Calculated properties

Q: What does r2SCAN meta-GGA give for monoclinic Ba2AlSn3 (Cm)?
A: The elastic constant (C46) is 2.4 GPa.

Q: What does r2SCAN meta-GGA give for YCoP (P63/mmc)?
A: The field gradient Vzz (Co) is 3.53 ×10²¹ V/m², the field gradient's asymmetry (Co) is 0.00, the quadrupole coupling size (Co) is 35.9 MHz, the highest NQR line (Co) is 7.69 MHz, the field gradient Vzz (P) is 1.95 ×10²¹ V/m² and the field gradient's asymmetry (P) is 0.00.

Task: estimate the r2SCAN meta-GGA result for HfIr6Zn5 (Cmmm).
Answer: mean Bader basin volume (Hf) 10.9 Å³, mean Bader basin volume (Ir) 18.3 Å³ and mean Bader basin volume (Zn) 9.8 Å³

Q: What does r2SCAN meta-GGA give for monoclinic CaPt2In2 (P21/m)?
A: The unscreened plasma energy of free electrons is 4.57 eV, the least unscreened plasma energy over polarisations is 3.01 eV, the lowest plasmon is 11.03 eV, the plasmonic quality −ε1/ε2 at 633 nm is 0.49, the sunlight absorbed by an opaque piece is 36 % and the daylight through a 10 nm film is 30 %.

Task: estimate the r2SCAN with spin–orbit coupling result for trigonal Nb3SCl7 (P3m1).
Answer: r2SCAN gap with the coupling 1.04 eV

Task: estimate the r2SCAN+U shifted to the HSE06 gap result for tetragonal Sr2NiSbO6 (I4/m).
Answer: refractive index at long wavelengths 2.50, electronic permittivity 6.26, refractive index at 589 nm 3.83, birefringence at long wavelengths 0.319, birefringence at 589 nm 0.621 and onset of direct absorption at 1 per μm 1.98 eV

Q: What does r2SCAN meta-GGA give for monoclinic Y2IrGa2 (C2/m)?
A: The states at the Fermi level per eV per atom of its element (Y 4d) is 0.54, the states at the Fermi level per eV per atom of its element (Ir 5d) is 0.33, the states at the Fermi level per eV per atom of its element (Ga 4s) is 0.021 and the states at the Fermi level per eV per atom of its element (Ga 4p) is 0.40.

Task: estimate the r2SCAN+rVV10 result for tetragonal Cs2OsCl4F2 (I4/mmm).
Answer: sizes of spin moments (with spin-orbit coupling, Os) 0.93 μB